At the PET-OMat-S (machine-learned potential) level, neutral antisite Sn on the Pd sublattice (site 1 of 3) in Pd$_{5}$Sn in No. 65 (36-atom supercell, Pd-rich conditions) shows a formation energy E$_{f}$ of 1.78 eV.
According to PET-OMat-S (machine-learned potential), a neutral V vacancy in Ta2VN3 in P-6m2 (24-atom cell, from the pure elements) has a formation energy E$_{f}$ of 3.38 eV.
According to rMS-RPBEl, the neutral Mo vacancy in YZrMo$_{4}$ in No. 216 (24-atom supercell, elemental reference states) has a formation energy E$_{f}$ of 3.18 eV.
According to HSE06 hybrid DFT, the neutral Ca vacancy in Ca$_{2}$Ir$_{4}$NiP$_{3}$ in No. 115 (30-atom supercell, elemental reference states) (remark: doubtful: it includes the strain energy of another functional's geometry) has a formation energy E$_{f}$ of 3.66 eV.